Simulation summary

crystal	symmetry	system	method	remark	result
Pb<sub>4</sub>CdS<sub>4</sub>Te	I4/m	-	DFT (PBEsol)	doubtful	orientationally averaged effective hole mass (harmonic average) 0.384 m0
ScPb	Pnma	-	DFT (PBEsol)	-	formation energy -0.38 eV per atom
NbNiPd	Pmmn	-	HSE06 hybrid DFT	-	computed bandgap energy 0.00 eV
Cd<sub>3</sub>ZnS<sub>2</sub>Te<sub>2</sub>	R3m	biaxially strained by -1% in the (0001) plane	r2SCAN meta-GGA	-	ΔE vs. the undeformed cell 1.635 meV per atom; avg. in-plane stress (+ = tension) -0.934 GPa
C<sub>6</sub>H<sub>8</sub>Te<sub>4</sub>	P1	P = 4 GPa	evGW0@PBEsol	-	computed min. direct gap 1.362 eV
In<sub>3</sub>B<sub>2</sub>PAs<sub>4</sub>	Imm2	-	MACE-MPA-0 (machine-learned potential)	-	B<sub>0</sub> 67 GPa
Rh<sub>3</sub>AgCu<sub>2</sub>Al<sub>2</sub>	Pmmm	+1.6% strain along [010], no Poisson relaxation	r2SCAN meta-GGA	-	mean distance to the closest neighbouring atom 2.551 Å; minimum first-shell distance around Rh 2.520 Å; largest Rh–ligand distance in the first coordination shell 2.664 Å
InGa<sub>6</sub>As<sub>3</sub>Sb<sub>4</sub>	R3m	-	HSE06 hybrid DFT	doubtful: it includes the strain energy of another functional's geometry	formation energy -0.28 eV per atom